Within r2SCAN+rVV10, Ba₆PdN [#12] is found to have a resistivity–mean free path product along the worst axis of 74.4 ×10⁻¹⁶ Ω m² and a degree of spin polarization of the current of 32 %. Within r2SCAN meta-GGA, Hf₂FePd [#123] is found to have a resistivity–mean free path product along the worst axis of 26.4 ×10⁻¹⁶ Ω m².